DFT results

Task: estimate the r²SCAN result for Be1 S2 Zn1 (Pna21, No. 33).
Answer: nearest neighbours (Be–S) 2.11 Å and nearest neighbours (Zn–S) 2.32 Å

Q: What does r2SCAN+rVV10 give for Au1 I3 Rb1 (C2/m, No. 12)?
A: The nearest neighbours (Au–I) is 2.61 Å and the nearest neighbours (Rb–I) is 3.68 Å.

Task: estimate the r²SCAN result for O2 Se1 Sm2 (P-3m1, No. 164).
Answer: nearest neighbours (Sm–O) 2.33 Å and nearest neighbours (Sm–Se) 3.03 Å

Q: What does r²SCAN give for SrGa2O4 (strontium gallate) (P21/c, No. 14)?
A: The nearest neighbours (Ga–O) is 1.82 Å and the nearest neighbours (Sr–O) is 2.41 Å.

Q: What does r²SCAN give for O6 Rh1 Sr3 Tb1 (R-3c, No. 167)?
A: The nearest neighbours (Rh–O) is 2.09 Å, the nearest neighbours (Tb–O) is 2.28 Å and the nearest neighbours (Sr–O) is 2.53 Å.

Q: What does r²SCAN give for Al12 Ca1 O27 Si4 (P-3, No. 147)?
A: The nearest neighbours (Si–O) is 1.62 Å, the nearest neighbours (Al–O) is 1.78 Å and the nearest neighbours (Ca–O) is 2.56 Å.

Q: What does r2SCAN+rVV10 give for S5 Ti1 (Cmcm, No. 63)?
A: The nearest neighbours (S–S) is 2.06 Å and the nearest neighbours (Ti–S) is 2.45 Å.

Q: What does r2SCAN+rVV10 give for In2 S1 Se1 (P3m1, No. 156)?
A: The nearest neighbours (In–S) is 2.40 Å and the nearest neighbours (In–Se) is 2.63 Å.

Q: What does r²SCAN give for H4 Li3 Rh1 (Cmcm, No. 63)?
A: The nearest neighbours (Rh–H) is 1.66 Å and the nearest neighbours (Li–H) is 1.91 Å.

Q: What does r2SCAN+rVV10 give for O6 Sn3 W1 (C2/c, No. 15)?
A: The nearest neighbours (W–O) is 1.75 Å and the nearest neighbours (Sn–O) is 2.11 Å.

Q: What does r²SCAN give for hexagonal potassium lithium sulfate?
A: The nearest neighbours (S–O) is 1.48 Å, the nearest neighbours (Li–O) is 1.91 Å and the nearest neighbours (K–O) is 2.84 Å.

Task: estimate the r²SCAN result for CuTe2 (Pa-3).
Answer: nearest neighbours (Cu–Te) 2.76 Å

Task: estimate the r²SCAN result for Ba2 Bi1 Nd1 O6 (C2/m, No. 12).
Answer: nearest neighbours (Bi–O) 2.11 Å, nearest neighbours (Nd–O) 2.33 Å and nearest neighbours (Ba–O) 2.71 Å

Task: estimate the r2SCAN+rVV10 result for Ir1 Sb1 Se4 (C2/m, No. 12).
Answer: nearest neighbours (Ir–Se) 2.49 Å and nearest neighbours (Sb–Se) 2.65 Å

Task: estimate the r²SCAN result for wollastonite-type calcium metagermanate.
Answer: nearest neighbours (Ge–O) 1.71 Å and nearest neighbours (Ca–O) 2.30 Å

Q: What does r2SCAN+U give for Ca1 O8 P2 V1 (C2/m, No. 12)?
A: The nearest neighbours (P–O) is 1.50 Å, the nearest neighbours (V–O) is 1.83 Å and the nearest neighbours (Ca–O) is 2.37 Å.

Task: estimate the r²SCAN result for Dion–Jacobson layered perovskite CsLaNb2O7.
Answer: nearest neighbours (Nb–O) 1.77 Å, nearest neighbours (La–O) 2.69 Å and nearest neighbours (Cs–O) 3.21 Å

Q: What does r²SCAN give for Li3TaO4 (lithium orthotantalate) (P2/c, No. 13)?
A: The nearest neighbours (Ta–O) is 1.89 Å and the nearest neighbours (Li–O) is 2.05 Å.

Task: estimate the r2SCAN+rVV10 result for Cu1 Rb2 Se4 Ta1 (Fddd, No. 70).
Answer: nearest neighbours (Ta–Se) 2.41 Å, nearest neighbours (Cu–Se) 2.44 Å and nearest neighbours (Rb–Se) 3.53 Å

Q: What does r2SCAN+rVV10 give for Cd1 Hg2 S3 (Cmc21, No. 36)?
A: The nearest neighbours (Cd–S) is 2.53 Å and the nearest neighbours (Hg–S) is 2.55 Å.

Q: What does r²SCAN give for CaMoO4 (calcium molybdate) (C2/m, No. 12)?
A: The nearest neighbours (Mo–O) is 1.74 Å and the nearest neighbours (Ca–O) is 2.26 Å.

Task: estimate the r²SCAN result for CuCrGeS4 (Imma).
Answer: nearest neighbours (Cu–S) 2.26 Å, nearest neighbours (Cr–S) 2.40 Å and nearest neighbours (Ge–S) 2.40 Å

Task: estimate the r²SCAN result for Rh2S3 (Pbcn).
Answer: nearest neighbours (Rh–S) 2.31 Å

Q: What does r2SCAN+rVV10 give for Al1 Si1 Te1 (R-3m, No. 166)?
A: The nearest neighbours (Si–Si) is 2.42 Å, the nearest neighbours (Al–Si) is 2.43 Å and the nearest neighbours (Al–Te) is 2.64 Å.